{"formula": "(11-20) rhombohedral CsO3Br surface", "sg": "R3m, no. 160", "case": "9.7 Å film", "xc": "PBEsol", "ionization energy [eV]": 6.6}
{"formula": "GeSi2", "sg": "Pmna", "case": "(001) surface, 8.3 Å film, hydrogen-capped", "xc": "HSE06", "ionization energy [eV]": 5.2}
{"formula": "CaLaCuTe3", "sg": "P21/m", "case": "(110) surface, 7.7 Å film", "xc": "PBEsol", "ionization energy [eV]": 4.4}
{"formula": "(110) monoclinic ordered GeS0.5Te0.5 surface", "sg": "P2_1/m, no. 11", "case": "13.1 Å film", "xc": "PBEsol", "ionization energy [eV]": 4.9}